Q: What does PBEsol give for NbIr3 (Pm-3m) (at 7.5 GPa)?
A: The DOS near EF (about ±0.2 eV) is 0.380 states/eV per atom, the average band velocity magnitude at EF is 6.265 10⁵ m/s, the VRH shear modulus G is 237.2 GPa, the E_Hill is 589.2 GPa, the C11 is 614.0 GPa and the C12 is 264.2 GPa.

Q: What does r2SCAN give for Hf1 N3 W2 (P2/m)?
A: The volume is 10.6 Å3/atom.

Task: estimate the SevenNet-0 (machine-learned potential) result for MgGeO₃ ilmenite.
Answer: VRH shear modulus G 83.78 GPa, E_Hill 215.7 GPa, C11 325.0 GPa, C12 135.5 GPa, C13 85.67 GPa and C33 271.8 GPa

Task: estimate the PBEsol result for Ba2 Nb1 O6 V1 (P4/mmm) (remark: doubtful).
Answer: largest local spin magnetic moment μ_spin 1.362 μ_B